neutral B atom interacting with a neutral Cr atom in vacuum, lowest electronic state found, relative to the separate atoms
functional: scalar-relativistic CCSD(T)
remark: not checked against measurements
pair interaction energy at an interatomic distance of 0.35 Å: 743.3 eV
pair interaction energy at an interatomic distance of 0.4 Å: 532.4 eV
pair interaction energy at an interatomic distance of 0.45 Å: 393.9 eV
pair interaction energy at an interatomic distance of 0.5 Å: 296.7 eV
pair interaction energy at an interatomic distance of 0.6 Å: 168.3 eV
pair interaction energy at an interatomic distance of 0.7 Å: 94.10 eV

low-density amorphous InGaZnO₄ (5.24 g/cm³), O atom (bonded to 2 In and 2 Zn at 1.98 to 2.36 Å), defect-free, quenched sample 3
functional: LAK on r2SCAN geometries
remark: such values missed their lab check; a learned potential made the glass; the sign means little, as η is near 1
electric quadrupole coupling constant C_Q of the O-17 nucleus: 2.33 MHz

monoclinic HfO₂, Se dopant on an O site (Se_O), on the 4e site with 3 Hf + 1 O neighbours at a mean 2.19 Å
functional: r2SCAN with HSE06 band edges
remark: a further charge may be stable
maximum stable charge state, q_max: 6 e

reaction RuCp2* + O* → Ru(cyclo[CCHCHCHCH])(Cp)* + OH* on Ru(10-15)
functional: rev-vdW-DF2
remark: this method missed its lab check; a lower minimum lies just before the saddle
activation energy E_a (reference: reactants adsorbed separately): 1.07 eV

amorphous In-Ga-Zn oxide (In:Ga:Zn = 1:3:6), Zn atom (bonded to 5 O; 2.73 Å from the defect) at interstitial H (charge -1; as a hydroxyl; nearest metals Zn at 2.3 Å, Zn at 2.4 Å, Ga at 2.4 Å, Zn at 2.7 Å and Zn at 2.9 Å)
functional: DFT-r2SCAN
remark: such values missed their lab check; a learned potential made the glass; metals trap two of the electrons, and in HSE06 such forms are almost never as stable as charge +1
C_Q(⁶⁷Zn): 24.5 MHz
electric field gradient asymmetry parameter: 0.52

W(110) with 5.3 Cl per nm² on its terrace, etch step *WO2Cl + *Cl → WO2Cl2(g) (the W is an adatom, and takes Cl from the terrace), 1.13 nm² cell
functional: rev-vdW-DF2//r2SCAN+rVV10
remark: not checked against measurements
ΔE_rxn (to separated products): 4.00 eV
reaction energy with the adsorbed products as the final state: 0.90 eV
desorption energy of the volatile product: 3.10 eV
reaction energy to the adsorbed product in its lowest form found: -0.24 eV
energy cost of releasing the gaseous product from its lowest adsorbed form found: 4.24 eV

amorphous In-Ga-Zn oxide (In:Ga:Zn = 1:3:2), O atom (bonded to 2 Ga and 1 Zn; 3.65 Å from the defect) at interstitial H (charge -1; as H on metal; nearest metals Ga at 1.5 Å, Zn at 2.6 Å, Ga at 3.0 Å, Ga at 3.0 Å and Ga at 3.1 Å)
functional: HSE06 on r2SCAN geometries
remark: such values missed their lab check; a learned potential made the glass; usually not the lowest form at this charge
electric quadrupole coupling constant C_Q of the O-17 nucleus: 4.50 MHz

fcc Ir(111) covered by a random lattice gas of Ir adatoms at 0.25 monolayer coverage, mean of 2 samples, 102 Å² surface cell
functional: LAK + Boltzmann transport
remark: the same calculation in r2SCAN missed its lab check
1 − p, with p the Fuchs specularity parameter (0 for specular reflection): 0.837
Δρ·d per surface, thick-film limit: 4.95 μΩ cm nm

adsorbed HCHO on amorphous SiO₂ at an OH coverage of 4.1 groups per nm², coverage 0.69 per nm², intact
functional: HSE06-D3//r2SCAN+rVV10
remark: the same calculation in r2SCAN+rVV10 missed its lab check; one small patch, and a learned potential made the glass; the surface is metastable, as it has a lower form; at best metastable, as a reacted form is lower in r2SCAN+rVV10
adsorption energy E_ads (negative = exothermic): -0.74 eV

zinc-blende GeSi (space group F-43m), interstitial Li, ordered model, charge +1, no free-carrier scattering, 1e20 defects/cm³
functional: PBEsol (partly with r2SCAN force constants) + T-matrix and Boltzmann transport
remark: the same calculation in r2SCAN missed its lab check on dopants that give free carriers; the real, disordered material conducts heat much less well
κ_L (300 K, boundary MFP 20 nm): 8.46 W m-1 K-1
κ_L (300 K, boundary MFP 100 nm): 20.8 W m-1 K-1
κ_L (300 K, boundary MFP 1000 nm): 48.1 W m-1 K-1

the Σ75 (7-51)[11-2] symmetric tilt grain boundary in bcc Mo
functional: LAK + Landauer transport
remark: the same calculation in r2SCAN missed its lab check
areal resistance: 0.713 fΩ m²
average electron reflection coefficient: 44.8 %
G/A (Landauer): 0.6285 ×10¹⁵ S/m²

wz-AlN with a cation-site Gd concentration of 8.33%, (0001) film at +3% biaxial strain, one quasi-random Al44Gd4N48 cell, lowest unconstrained path found for polarization reversal in 48 formula units
functional: DFT-PBEsol
remark: not checked against measurements
ferroelectric switching barrier: 59.9 meV per formula unit

reaction SiCl* + H* → HCl* + Si* on Si-terminated hexagonal MoSi2(10-11)
functional: rev-vdW-DF2
d(Si–Cl) at the transition state for the bond being cleaved: 2.82 Å
Cl-H bond length in the transition state (forming bond): 1.39 Å
magnitude of the imaginary vibrational wavenumber at the saddle point, slab kept rigid: 64 cm-1
q_ads(TS), net Bader charge: -0.02 e
ZPE difference between transition state and initial state: -0.04 eV

Si substituting for Ti at the metastable form of the coincidence interface of C54 TiSi2(001) with N-terminated TiN(111), one antisite atom per 1.38 nm², matched at 7:19 surface cells, rotated by 4.2°, TiN strained by -3.1% and -3.6%, with a the shortest axis and c the longest
functional: DFT-r2SCAN
remark: this method missed its lab check; an idealized interface, with no sites tried inside the TiN; the clean interface may be only metastable; the fracture surfaces are metastable; the host has moments that may be an artifact; the conductor would break within itself first
Rice–Wang change in the work of separation per antisite atom on the TiSi₂ fracture surface (negative if embrittling): -1.92 eV
areal change in work of separation, antisite atom on the TiSi₂ fracture surface: -0.22 J m⁻²

C-type Sc₂O₃, B dopant on a Sc site (B_Sc), on the 24d site with 6 O neighbours at a mean 2.12 Å, in the growth that favours it most, with chemical potentials relative to the elements of -0.15 eV for B and -3.1 eV for Sc
functional: r2SCAN with HSE06 band edges
remark: not checked against measurements
formation energy (charge +4, Fermi level at VBM): -0.74 eV
formation energy (charge +3, Fermi level at VBM): -0.21 eV
formation energy (charge +2, Fermi level at VBM): 0.44 eV
formation energy (charge 0, Fermi level at VBM): 2.25 eV
formation energy (charge -1, Fermi level at VBM): 7.66 eV
formation energy (charge -2, Fermi level at VBM): 12.23 eV

gaseous Al(SH)2, name: bis(sulfanyl)aluminium
functional: ωB97X-D3(BJ)
distance from the aluminum centre to a ligand sulfur atom: 2.188 Å
S-Al-S bond angle: 114 degrees